Computed values

At the HISS level, interstitial Li in monoclinic HfO2 [P21/c] (net spin 1 μB at charge 0 and 0 μB at charge -1) (remark: one charge is never the lowest (negative U); such values missed their lab check) shows a relaxation energy (charge 0, from the geometry of charge -1) of 0.97 eV, a Huang Rhys factor (charge 0, from the geometry of charge -1) of 31, an effective phonon energy (charge 0, along the 0/-1 configuration coordinate) of 25 meV, a relaxation energy (charge -1, from the geometry of charge 0) of 0.81 eV, a Huang Rhys factor (charge -1, from the geometry of charge 0) of 23 and an effective phonon energy (charge -1, along the 0/-1 configuration coordinate) of 27 meV. At the r2SCAN level, Pd incorporated on the Si sublattice (Pd_Si) in β-N4Si3 (net spin moment: 2 μB for charge 0, 3 μB for charge -1) (remark: the spin is unsure; a lower electronic state was found; such values missed their lab check) shows a relaxation energy (charge 0, from the geometry of charge -1) of 0.57 eV, a Huang Rhys factor (charge 0, from the geometry of charge -1) of 14, an effective phonon energy (charge 0, along the 0/-1 configuration coordinate) of 29 meV, a relaxation energy (charge -1, from the geometry of charge 0) of 0.73 eV, a Huang Rhys factor (charge -1, from the geometry of charge 0) of 18 and an effective phonon energy (charge -1, along the 0/-1 configuration coordinate) of 31 meV. According to DD-r²SCAN, Sr incorporated on the Ga sublattice (Sr_Ga) in wurtzite GaN [#186] (net spin moment: 2 μB for charge +1, 1 μB for charge 0) (remark: such values missed their lab check) has a relaxation energy (charge +1, from the geometry of charge 0) of 0.59 eV, a Huang Rhys factor (charge +1, from the geometry of charge 0) of 18, an effective phonon energy (charge +1, along the +1/0 configuration coordinate) of 28 meV, a relaxation energy (charge 0, from the geometry of charge +1) of 0.66 eV, a Huang Rhys factor (charge 0, from the geometry of charge +1) of 19 and an effective phonon energy (charge 0, along the +1/0 configuration coordinate) of 30 meV. At the HISS level, a Ru interstitial defect (Ru_i) in α-Al2O3 (net spin moment: 1 μB for charge -1, 0 μB for charge -2) (remark: one charge is never the lowest (negative U); such values missed their lab check) shows a relaxation energy (charge -1, from the geometry of charge -2) of 1.82 eV, a Huang Rhys factor (charge -1, from the geometry of charge -2) of 54, an effective phonon energy (charge -1, along the -1/-2 configuration coordinate) of 28 meV, a relaxation energy (charge -2, from the geometry of charge -1) of 1.91 eV, a Huang Rhys factor (charge -2, from the geometry of charge -1) of 45 and an effective phonon energy (charge -2, along the -1/-2 configuration coordinate) of 37 meV. According to HSE06, Re incorporated on the Zr sublattice (Re_Zr) in m-O2Zr (net spin moment: 0 μB for charge +3, 1 μB for charge +2) (remark: such values missed their lab check) has a relaxation energy (charge +3, from the geometry of charge +2) of 0.87 eV, a Huang Rhys factor (charge +3, from the geometry of charge +2) of 17, an effective phonon energy (charge +3, along the +3/+2 configuration coordinate) of 43 meV, a relaxation energy (charge +2, from the geometry of charge +3) of 0.94 eV, a Huang Rhys factor (charge +2, from the geometry of charge +3) of 19 and an effective phonon energy (charge +2, along the +3/+2 configuration coordinate) of 42 meV. At the HSE06 level, Cd incorporated on the Si sublattice (Cd_Si) in low quartz (O2Si) (net spin moment: 1 μB for charge -1, 0 μB for charge -2) (remark: such values missed their lab check) shows a relaxation energy (charge -1, from the geometry of charge -2) of 0.81 eV, a Huang Rhys factor (charge -1, from the geometry of charge -2) of 32, an effective phonon energy (charge -1, along the -1/-2 configuration coordinate) of 16 meV, a relaxation energy (charge -2, from the geometry of charge -1) of 1.69 eV, a Huang Rhys factor (charge -2, from the geometry of charge -1) of 67 and an effective phonon energy (charge -2, along the -1/-2 configuration coordinate) of 21 meV. At the r2SCAN level, a substitutional Mg dopant (Mg_Si) in diamond cubic Si [#227] (net spin moment: 1 μB for charge -1, 0 μB for charge -2) (remark: such values missed their lab check) shows a relaxation energy (charge -1, from the geometry of charge -2) of 0.05 eV, a Huang Rhys factor (charge -1, from the geometry of charge -2) of 2.3, an effective phonon energy (charge -1, along the -1/-2 configuration coordinate) of 24 meV, a relaxation energy (charge -2, from the geometry of charge -1) of 0.13 eV, a Huang Rhys factor (charge -2, from the geometry of charge -1) of 4.4 and an effective phonon energy (charge -2, along the -1/-2 configuration coordinate) of 29 meV. At the HISS level, a substitutional Hg dopant (Hg_C) in C [#227] (net spin moment: 3 μB for charge +1, 2 μB for charge 0) (remark: the spin is unsure; such values missed their lab check) shows a relaxation energy (charge +1, from the geometry of charge 0) of 0.16 eV, a Huang Rhys factor (charge +1, from the geometry of charge 0) of 4.1, an effective phonon energy (charge +1, along the +1/0 configuration coordinate) of 38 meV, a relaxation energy (charge 0, from the geometry of charge +1) of 0.16 eV, a Huang Rhys factor (charge 0, from the geometry of charge +1) of 4.0 and an effective phonon energy (charge 0, along the +1/0 configuration coordinate) of 39 meV. According to HSE06, interstitial Mo in 4H-SiC [P63mc] (net spin 1 μB at charge +1 and 0 μB at charge 0) (remark: such values missed their lab check) has a relaxation energy (charge +1, from the geometry of charge 0) of 0.40 eV, a Huang Rhys factor (charge +1, from the geometry of charge 0) of 7.6, an effective phonon energy (charge +1, along the +1/0 configuration coordinate) of 45 meV, a relaxation energy (charge 0, from the geometry of charge +1) of 0.36 eV, a Huang Rhys factor (charge 0, from the geometry of charge +1) of 6.6 and an effective phonon energy (charge 0, along the +1/0 configuration coordinate) of 47 meV. According to HSE06, Si incorporated on the P sublattice (Si_P) in ZB InP (net spin moment: 1 μB for charge 0, 0 μB for charge -1) (remark: from an extrapolated curve; such values missed their lab check) has a relaxation energy (charge 0, from the geometry of charge -1) of 0.11 eV and a Huang Rhys factor (charge 0, from the geometry of charge -1) of 7.4. According to HSE06, W incorporated on the Hf sublattice (W_Hf) in HfO4Zr [#7] (net spin moment: 3 μB for charge -1, 2 μB for charge -2) (remark: one charge is never the lowest (negative U); such values missed their lab check) has a relaxation energy (charge -1, from the geometry of charge -2) of 1.23 eV, a Huang Rhys factor (charge -1, from the geometry of charge -2) of 44, an effective phonon energy (charge -1, along the -1/-2 configuration coordinate) of 23 meV and an effective phonon energy (charge -2, along the -1/-2 configuration coordinate) of 25 meV. At the DD-r²SCAN level, Hg incorporated on the Si sublattice (Hg_Si) in zinc-blende GeSi (chemically ordered alloy, total spin moment of 3 μ_B in the +1 charge state and 2 μ_B in the 0 charge state) (remark: the spin is unsure; such values missed their lab check) shows a relaxation energy (charge +1, from the geometry of charge 0) of 0.07 eV, a Huang Rhys factor (charge +1, from the geometry of charge 0) of 4.2, an effective phonon energy (charge +1, along the +1/0 configuration coordinate) of 17 meV, a relaxation energy (charge 0, from the geometry of charge +1) of 0.06 eV, a Huang Rhys factor (charge 0, from the geometry of charge +1) of 3.7 and an effective phonon energy (charge 0, along the +1/0 configuration coordinate) of 17 meV. At the HISS level, Au incorporated on the Ga sublattice (Au_Ga) in zinc-blende GaP (net spin moment: 1 μB for charge -1, 0 μB for charge -2) (remark: such values missed their lab check) shows a relaxation energy (charge -1, from the geometry of charge -2) of 0.16 eV, a Huang Rhys factor (charge -1, from the geometry of charge -2) of 9.0, an effective phonon energy (charge -1, along the -1/-2 configuration coordinate) of 16 meV, a relaxation energy (charge -2, from the geometry of charge -1) of 0.16 eV, a Huang Rhys factor (charge -2, from the geometry of charge -1) of 8.9 and an effective phonon energy (charge -2, along the -1/-2 configuration coordinate) of 16 meV. At the HSE06 level, a vacancy of O next to a vacancy of O in InGaZnO4 [P2/m] (with its cations ordered, on the O site with 2 Ga + 2 Zn neighbours at a mean 1.99 Å and the O site with 2 Ga + 2 Zn neighbours at a mean 1.99 Å, net spin 1 μB at charge +1 and 0 μB at charge 0, in a metastable form at charge +1) (remark: one charge is never the lowest (negative U); such values missed their lab check) shows a relaxation energy (charge +1, from the geometry of charge 0) of 1.05 eV, a Huang Rhys factor (charge +1, from the geometry of charge 0) of 63, an effective phonon energy (charge +1, along the +1/0 configuration coordinate) of 13 meV, a relaxation energy (charge 0, from the geometry of charge +1) of 1.05 eV, a Huang Rhys factor (charge 0, from the geometry of charge +1) of 56 and an effective phonon energy (charge 0, along the +1/0 configuration coordinate) of 15 meV.